EAM (force field) run on PtPd [P4/nmm], (100) facet, 4.1 Å film finished: surface formation energy = 2.22 J/m²
DFT-PBEsol run on GeSb2Se4, atomically thin sheet finished: cell parameter a = 3.948 Å, geometric thickness (center to center of the outermost atoms) = 10.29 Å
PBE+D3(BJ) run on ordered InTe0.5Se0.5 [R3m], atomically thin sheet, 3 layers (remark: doubtful) finished: electron affinity = 4.33 eV
SCAN run on BiSnSbTe4 [R3m], atomically thin sheet, 1 layer finished: electron affinity = 4.34 eV
DFT-r2SCAN run on Mo2NbReS8, sheet (remark: doubtful: it includes the strain energy of another functional's geometry) finished: ΔE_mix vs. isostructural 2D MoReS4 and 2D MoNbS4 = -128.7 meV/atom
DFT-PBE run on SnGe2N4 [R3m], Ga substituting for Ge (4-fold site), 1 in 8 finished: net spin magnetic moment per cell = 0.999 Bohr magnetons, maximum local spin moment = 0.122 Bohr magnetons
DFT-r2SCAN run on α-V2Pb3O8 finished: calculated maximum gap around the Fermi energy = 3.037 eV, calculated energy separation between the highest filled and lowest empty states = 3.037 eV
DFT-PBE run on Sn4Ge3 [C2/m], (001) facet, 18.4 Å film (remark: doubtful: it includes the strain energy of another functional's geometry) finished: surface formation energy = 0.26 J/m²
DFT-PBE run on AlScO3 [R32] (remark: doubtful) finished: direction-averaged hole mass mh (harmonic mean) = 1.826 m_e
RPBE run on InN, thin film exposing the (110) face, about 8 Å thick finished: calculated bandgap energy = 0.00 eV
DFT-PBE run on CuCo4AlSe8 [F-43m] finished: ΔHf = -0.38 eV/atom
DFT-PBE run on Si4Ge3C [P-43m], Al substituting for Si (Al_Si), 6.25% Al finished: cell parameter a = 5.307 Å, mean distance between the dopant and the closest atom = 2.083 Å, change in average atomic volume = 0.447 %
RPBE run on KAg2SbTe4 [I-42m], (100) surface, 14.6 Å film finished: ionization potential (IP) = 3.85 eV
MACE-MPA-0 (machine-learned potential) run on InAlO3 [R3c] finished: C44 = 84.46 GPa, Poisson's ratio from the Hill-averaged bulk and shear moduli = 0.269, longitudinal acoustic velocity (polycrystalline average) = 6.956 km s⁻¹, isotropic aggregate VS = 3.909 km s⁻¹, Debye temperature from elastic constants = 590.4 K
DFT-PBEsol run on ordered Ta0.5Nb0.5C, thin film exposing the (10-10) face, about 8 Å thick finished: E_vac − EF = 4.67 eV
DFT-PBEsol run on Al3Ga2InN6 [Cm], neutral missing N atom (v_N) (site 2 of 6), 36-atom cell (remark: doubtful) finished: net spin magnetic moment per cell = 0.481 Bohr magnetons, maximum local spin moment = 0.021 Bohr magnetons
DFT (LDA) run on Zr2Ag [I4/mmm], (001) surface, 12.1 Å film finished: D(E) averaged from about 0.2 eV below to about 0.2 eV above EF = 1.455 states/eV per atom
DFT-PBEsol run on Al5Ag [C2/m], (100) facet, 14.0 Å film finished: E_vac − EF = 4.10 eV
DFT-PBEsol run on Heusler Ni2MnSn [Fm-3m], (110) surface, 8.4 Å film finished: net magnetization = 1.06 μB per atom
MACE-MPA-0 (machine-learned potential) run on TiZrNb2O8 [Pm] finished: ΔHf = -2.91 eV/atom
PET-MAD-S 1.6 (machine-learned potential) run on Al2CuPt [P21] finished: ΔHf = -0.70 eV/atom
HSE06@PBE run on SrHBr [P4/nmm], (100) surface, 10.5 Å film finished: ionization potential (IP) = 5.95 eV
WC run on ZnSiO3 [C2/m], (001) surface, 5.5 Å film (remark: doubtful: it includes the strain energy of another functional's geometry) finished: surface formation energy = 1.05 J/m²
AM05 run on ordered Na0.5Li0.5Cl [P4/mmm] finished: calculated maximum gap around the Fermi energy = 5.686 eV, calculated energy separation between the highest filled and lowest empty states = 5.686 eV
DFT (LDA) run on Ge2SbAsTe5 [P3m1], Si substituting for Ge (Si_Ge) (site 2 of 2), 1 in 8 (remark: doubtful) finished: substitution energy E_sub = 0.50 eV
DFT-HSE06 run on YScIn2N4 [R-3m], neutral Sc-on-Y antisite, 32-atom cell finished: calculated maximum gap around the Fermi energy = 2.761 eV, calculated energy separation between the highest filled and lowest empty states = 2.761 eV
WC run on K2TaNbO6 [C2], N substituting for O (site 1 of 5), 1 in 18 finished: net spin magnetic moment per cell = 1 Bohr magnetons, maximum local spin moment = 0.681 Bohr magnetons
DFT-r2SCAN run on AlIn5N6 [P3m1], neutral missing In atom (v_In) (site 2 of 5), 36-atom cell finished: mean outward relaxation of the nearest neighbours around the defect = 0.200 Å, greatest distance moved by any host atom = 0.224 Å
optB88-vdW run on α-Sn, P on a lattice site (P_Sn), 1 in 32 finished: D(E) averaged from about 0.4 eV below to about 0.4 eV above EF = 0.144 states/eV per atom
vdW-DF-C09 run on ordered Pt2Ge0.5Si0.5 [C2/m], neutral Pt on the Ge site (Pt_Ge), 24-atom cell, from the pure elements (remark: doubtful: it includes the strain energy of another functional's geometry) finished: ΔEf = 2.50 eV
DFT-r2SCAN run on body-centered cubic Rb finished: D(E) averaged from about 0.4 eV below to about 0.4 eV above EF = 0.875 states/eV per atom
DFT-PBEsol run on TaScO4 [C2/c], neutral missing O atom (v_O) (4-fold site), 24-atom cell, from the pure elements (remark: doubtful: it includes the strain energy of another functional's geometry) finished: ΔEf = 5.99 eV